Compound  Space group  System  Functional  WF [eV]
kappa-Co₃AlC  -  (111) slab, terminated by a half layer of C, with Co₃Al beneath  r2SCAN  5.0
Pt₅AgSi (platinum silver silicide)  P4/mmm, No. 123  (101) slab, terminated by a half layer of Pt, with Pt and Pt beneath  r2SCAN  5.0
Nb4Co4Si7  I4/mmm  (101) surface, ending in Si (out of Co2Si) over NbSi2 (out of NbSi3) and 2 Co  r2SCAN  4.4
strontium digallide  P6/mmm, No. 191  (0001) slab, terminated by 2 Ga, with Sr beneath  r2SCAN  4.8